DFT results

## Al(CH3)BrCl adsorbed on Al-terminated γ-TiAl(110)
r2SCAN+rVV10//rev-vdW-DF2 results
remark: the same calculation in rev-vdW-DF2 missed its lab check; the slab's lower magnetic state isn't used
adsorption energy (negative if bound): -1.90 eV
formation energy (against Al(s), HBr(g), CH4(g), HCl(g) and H2(g)): -3.44 eV

## substitution of Si by Sb at the coincidence interface formed by the Si-terminated (111) surface of CoSi$_2$ and the (0001) surface of Ru, Γ = 1/0.86 atoms/nm², 7:13 interface supercell, twisted by 5.2°, Ru lattice strained 2% and 2%
DFT (r2SCAN) results
remark: this method missed its lab check; an idealized interface, with no sites tried inside the Ru; the conductor would break within itself first
Rice-Wang change in the work of separation per solute atom (negative if embrittling) (solute on the CoSi2 fracture surface): -2.07 eV
change in the work of separation per area (solute on the CoSi2 fracture surface): -0.39 J/m²

## amorphous Ga2O3, O atom (neighbours Ga at 1.85 Å (which has 4 O), Ga at 1.88 Å (4 O), Ga at 1.92 Å (4 O); 3.63 Å from the defect) at an O vacancy holding one H (charge 0; as H on metal; the missing O was bonded to 3 Ga; nearest metals Ga at 1.7 Å, Ga at 1.9 Å, Ga at 2.1 Å, Ga at 2.8 Å and Ga at 3.1 Å)
DFT (r2SCAN) results
remark: not checked against measurements; a learned potential made the glass; this form is never the stable one in HSE06
isotropic ¹⁷O hyperfine coupling: -116 MHz
principal ¹⁷O hyperfine value (smallest in size): -105 MHz
principal ¹⁷O hyperfine value (middle in size): -106 MHz
principal ¹⁷O hyperfine value (largest in size): -138 MHz

## free-standing (110) film of 7 cation layers cut from zinc blende (F-43m) GaN, clean slab, indexed to a 4.5 × 4.5 × 4.5 Å bulk cell
HSE06 on r2SCAN+rVV10 geometries results
remark: not checked against measurements; the k-mesh can miss a band edge
electron affinity (from the bulk band edge, mean of both faces): 3.58 eV

## an SnS-type monolayer of SnSe, at -2% biaxial strain, relaxed from a polar start
DFT (r2SCAN) results
remark: not checked against measurements
lattice constant along the armchair axis: 4.516 Å
lattice constant along the zigzag axis: 4.075 Å
thickness between its outer atomic planes: 2.99 Å
polar displacement of the metals along the armchair axis: 0.376 Å
in-plane 2D polarization: 331 pC/m
effective charge of a metal atom over its polar displacement: 5.1 e

## α-quartz SiO2(0001) with 9.7 geminal silanols per nm², ordered monolayer of the aminosilane C10H17NSi (O-H* + R-SiMe2(NMe2) → O-SiMe2R* + HNMe2, R = phenyl), 3.25 molecules per nm², 2 per cell
rev-vdW-DF2 results
remark: this kind of calculation missed its lab check; such changes were mostly too negative; includes a rearrangement of the surface
change in work function on coating (the step in the vacuum level, with no band bending): -1.47 eV

## elementary step SiH$_2$CH$_3$* → SiHCH$_3$* + H* at the Ni/Si-terminated (111) surface of NiSi
optB88-vdW//rev-vdW-DF2 results
remark: the same calculation in rev-vdW-DF2 missed its lab check
activation barrier from the adsorbed reactant: 0.54 eV

## reaction Ti(CH3)(Cp)* → Ti(Cp)* + CH3* on Si-terminated TiSi(210) (axes b < c < a)
optB88-vdW//rev-vdW-DF2 results
remark: the same calculation in rev-vdW-DF2 missed its lab check
activation barrier from the adsorbed reactant: 1.18 eV